First-principles data

crystal & symmetry & theory & remark & TiS$_{3}$–TiSe$_{3}$ mixing energy (P21/m endmembers as reference) [meV atom⁻¹] \\
\hline
Ti2SeS5 & Pm & HSE06+D3 & - & 4.787 \\
TiSe$_{2}$S & P2$_{1}$/m, monoclinic & DFT (LDA) & doubtful: it includes the strain energy of another functional's geometry & 6.347 \\